[ωB97M-V//PBE0-D3(BJ)] the gas-phase reaction SiPh(OMe)3 + HF → SiPhF(OMe)2 + MeOH (remark: not checked against measurements): 298 K reaction enthalpy = -38.0 kJ mol⁻¹, ΔGr at 298 K and 1 bar = -47 kJ mol⁻¹, ΔGr at 500 K and 1 bar = -54 kJ mol⁻¹, ΔGr at 700 K and 1 bar = -60 kJ mol⁻¹
[CCSD(T)//PBE0-D3(BJ)] gas-phase reaction Si(OiPr)4 + H2S → Si(OiPr)3(SH) + iPrOH (remark: not checked against measurements): 298 K reaction enthalpy = 64.2 kJ mol⁻¹